DFT results

[r²SCAN with semicore states] amorphous ternary oxide containing indium and gallium in a mole ratio of 1 to 5, O atom (bonded to 1 In and 2 Ga at 1.85 to 2.16 Å), defect-free, quenched sample 2 (remark: such values missed their lab check; a learned potential made the glass): ¹⁷O quadrupolar coupling constant C_Q = 5.67 MHz
[LAK on r²SCAN geometries] low-density amorphous InGaZnO4 (5.24 g/cm³), O atom (neighbours Zn at 2.05 Å (which has 4 O), Zn at 2.07 Å (3 O), In at 2.11 Å (5 O), In at 2.18 Å (6 O); 2.71 Å from the defect) at an O vacancy holding two H (charge +1; as two H on metals; the missing O was bonded to 2 Ga and 2 Zn; nearest metals Ga at 1.8 Å, Zn at 2.1 Å, Ga at 2.7 Å, Zn at 3.0 Å and Zn at 3.6 Å) (remark: a learned potential made the glass; the structure isn't a minimum in HSE06; this form is never the stable one in HSE06): spin-up minus spin-down s-electron count in the atomic PAW sphere = 0.002 electrons, p spin population ρp inside the atom's PAW sphere = 0.061 electrons
[r²SCAN with HSE06 band edges] B-Nb2O5 [C2/c], interstitial H, with the pure elements as reservoirs (remark: a lower state may be missing; not checked against measurements): defect formation energy at mid-gap = -1.20 eV, stable charge state q at midgap EF = 1 e
[r²SCAN+rVV10] MoOCl4 adsorbed on dried amorphous SiO2, with strained, exposed Si and 1.4 free OH per nm², coverage 0.69 per nm², reacted: its Mo on 1 O, its O on 1 Si, inserted into a surface bond, and in the surface 1 Si-O bond opened (remark: this method missed its lab check; one small patch, and a learned potential made the glass; the surface is metastable, as it has a lower form; other products may be lower): E_ads for reactive adsorption from the gas phase (negative if exothermic) = -1.60 eV
[r2SCAN meta-GGA] interstitial H at the metastable form of the coincidence interface of Al3Sc(111) with N-terminated wurtzite AlN(000-1), one solute atom per 1.16 nm², matched at 4:13 surface cells, rotated by 13.9°, AlN strained by 3.2% and 3.2% (remark: not checked against measurements; an idealized interface, with no sites tried inside the AlN; the clean interface may be only metastable; the conductor would break within itself first; the fracture surfaces are metastable; includes a transfer of charge that parted faces wouldn't have): free surface segregation energy, bulk Al3Sc interstitial site → AlN fracture surface (negative when surface-bound) = -3.10 eV
[r²SCAN with semicore states] amorphous In2O3, O atom (bonded to 4 In at 2.13 to 2.22 Å), defect-free, quenched sample 2 (remark: such values missed their lab check; a learned potential made the glass): ¹⁷O quadrupolar coupling constant C_Q = 1.21 MHz
[r²SCAN+rVV10 on r²SCAN geometries] Ca_i in a-SiBCN:H (8% H), charge 0, mean over cells (remark: not checked against measurements; the glass is a bond-switching model; the guest binds to a flaw of the glass in some cells; a lower path may be missing): energy barrier to migrate 10 Å from the most stable site = 2.59 eV
[rev-vdW-DF2] an adlayer of MoCp on Mo(321), 1.67 nm² cell (remark: at best metastable in rev-vdW-DF2): surface work function at 3.0 adsorbates/nm² = 3.66 eV, Bader net charge per adsorbed species (mean) at 3.0/nm² = -0.20 e